Calculated properties

Q: What does DFT-PBEsol give for orthorhombic La$_2$CdAl$_3$ in Pmm2?
A: The density is 5.44 g/cm3 and the density of states at the Fermi level is 0.86 per eV per atom.